Calculated properties

Compound	System	Theory	Remark	Energy referenced to the average over O sites, charge +1 [eV]
H_i in a-InGaZnO4	mean over O sites bonded to 3 Ga	r²SCAN	a learned potential made the glass; not checked against measurements	0.35
interstitial hydrogen in amorphous indium gallium zinc oxide (In:Ga:Zn = 2:1:1)	mean over O sites bonded to 4 In	r²SCAN	a learned potential made the glass; not checked against measurements	0.10